{"compound": "wurtzite BeO", "system": "interstitial As, at the energy minimum of the migration path", "method": "HSE06", "remark": "a rival form or path lies close; not checked against measurements", "lowest principal value of the elastic dipole (positive if it expands the crystal) (charge -1, Fermi level at the valence band top) [eV]": 29.6, "middle principal value of the elastic dipole (positive if it expands the crystal) (charge -1, Fermi level at the valence band top) [eV]": 44.5, "highest principal value of the elastic dipole (positive if it expands the crystal) (charge -1, Fermi level at the valence band top) [eV]": 46.4}
{"compound": "4H-SiC", "system": "pair made of N replacing C and a vacant C site, charge-state-specific ground-state geometry", "method": "HSE06", "remark": "not checked against measurements", "lowest principal value of the elastic dipole (positive if it expands the crystal) (charge -1, Fermi level at the valence band top) [eV]": -26.7, "middle principal value of the elastic dipole (positive if it expands the crystal) (charge -1, Fermi level at the valence band top) [eV]": 1.8, "highest principal value of the elastic dipole (positive if it expands the crystal) (charge -1, Fermi level at the valence band top) [eV]": 16.6}